Calculated properties

We ran DFT-r2SCAN on substitutional Cl on Ni sites at the (111) twin boundary of MnP-type NiSi (preferred segregation site, areal solute density 1/1.14 nm⁻²) and found that its r_min(Cl–Ni) measured from the solute is 2.29 Å, its r_min(Cl–Si) measured from the solute is 2.30 Å, its Bader charge on the Cl solute atom is -0.86 e and its Voronoi atomic volume of segregated Cl is 15.4 Å^3.

When Cl substituting for Al at the Σ5 (210)[001] symmetric tilt grain boundary in CsCl-type NiAl (most stable site, one solute atom per 0.73 nm²) is calculated with DFT-r2SCAN, the r_min(Cl–Ni) measured from the solute is 2.23 Å, the r_min(Cl–Al) measured from the solute is 2.96 Å, the Bader charge on the Cl solute atom is -0.62 e and the Voronoi atomic volume of segregated Cl is 14.5 Å^3.